## Sn6PdSr2 (P-3m1)
DFT (r2SCAN) results
principal EFG component V_zz at the Sr site: 0.70 ×10²¹ V/m²
(V_xx − V_yy)/V_zz at the Sr site: 0.00
magnitude of C_Q(Sr): 5.20 MHz
position of the highest-frequency peak in the strontium NQR spectrum: 0.866 MHz
principal EFG component V_zz at the Pd site: -2.62 ×10²¹ V/m²
(V_xx − V_yy)/V_zz at the Pd site: 0.00

## AgPd2Ca3 (Cmmm)
DFT (r2SCAN) results
principal EFG component V_zz at the Pd site: 1.26 ×10²¹ V/m²
(V_xx − V_yy)/V_zz at the Pd site: 0.54
magnitude of C_Q(Pd): 20.0 MHz
position of the highest-frequency peak in the palladium NQR spectrum: 5.71 MHz
principal EFG component V_zz at the Ag site: 0.87 ×10²¹ V/m²
(V_xx − V_yy)/V_zz at the Ag site: 0.35

## Al2Lu3 (P42/mnm)
DFT (r2SCAN) results
principal EFG component V_zz at the Al site: 1.35 ×10²¹ V/m²
(V_xx − V_yy)/V_zz at the Al site: 0.47
magnitude of C_Q(Al): 4.77 MHz
position of the highest-frequency peak in the aluminum NQR spectrum: 1.38 MHz

## ErPt2Sn (P63/mmc)
DFT (r2SCAN) results
principal EFG component V_zz at the Sn site: 19.4 ×10²¹ V/m²
(V_xx − V_yy)/V_zz at the Sn site: 0.00

## GaZnON (Pmc21)
DFT (r2SCAN) results
principal EFG component V_zz at the Zn site: -7.72 ×10²¹ V/m²
(V_xx − V_yy)/V_zz at the Zn site: 0.94
magnitude of C_Q(Zn): 22.8 MHz
position of the highest-frequency peak in the zinc NQR spectrum: 6.08 MHz
principal EFG component V_zz at the Ga site: -11.1 ×10²¹ V/m²
(V_xx − V_yy)/V_zz at the Ga site: 0.28

## Ce2LaLiN4 (Cmcm)
DFT (r2SCAN) results
principal EFG component V_zz at the Li site: 0.104 ×10²¹ V/m²
(V_xx − V_yy)/V_zz at the Li site: 0.04
magnitude of C_Q(Li): 0.101 MHz
position of the highest-frequency peak in the lithium NQR spectrum: 0.050 MHz
principal EFG component V_zz at the La site: 8.98 ×10²¹ V/m²
(V_xx − V_yy)/V_zz at the La site: 0.29

## Al6Sr4O12Se (I-43m)
DFT (r2SCAN) results
principal EFG component V_zz at the Se site: 0.00 ×10²¹ V/m²

## Sn2Pt5La (Immm)
DFT (r2SCAN) results
principal EFG component V_zz at the La site: 11.3 ×10²¹ V/m²
(V_xx − V_yy)/V_zz at the La site: 0.48
magnitude of C_Q(La): 56.5 MHz
position of the highest-frequency peak in the lanthanum NQR spectrum: 11.8 MHz
principal EFG component V_zz at the Sn site: 15.8 ×10²¹ V/m²
(V_xx − V_yy)/V_zz at the Sn site: 0.06

## Pr6N3S4Br (Pnma)
DFT (r2SCAN) results
principal EFG component V_zz at the Br site: -4.14 ×10²¹ V/m²
(V_xx − V_yy)/V_zz at the Br site: 0.89
magnitude of C_Q(Br): 30.9 MHz
position of the highest-frequency peak in the bromine NQR spectrum: 17.4 MHz

## Mn4Ti3Hf (P4/mmm)
DFT (r2SCAN) results
principal EFG component V_zz at the Hf site: -7.29 ×10²¹ V/m²
(V_xx − V_yy)/V_zz at the Hf site: 0.00
magnitude of C_Q(Hf): 594 MHz
position of the highest-frequency peak in the hafnium NQR spectrum: 127 MHz
principal EFG component V_zz at the Mn site: -0.45 ×10²¹ V/m²
(V_xx − V_yy)/V_zz at the Mn site: 0.47

## C16H14CdN4O2Se2 (P21/c)
r²SCAN+rVV10 results
principal EFG component V_zz at the Se site: 56.1 ×10²¹ V/m²
(V_xx − V_yy)/V_zz at the Se site: 0.23

## Ga2Zn4Y (Cmmm)
DFT (r2SCAN) results
principal EFG component V_zz at the Y site: 3.99 ×10²¹ V/m²
(V_xx − V_yy)/V_zz at the Y site: 0.15
principal EFG component V_zz at the Ga site: 2.36 ×10²¹ V/m²
(V_xx − V_yy)/V_zz at the Ga site: 0.28
magnitude of C_Q(Ga): 9.75 MHz
position of the highest-frequency peak in the gallium NQR spectrum: 4.94 MHz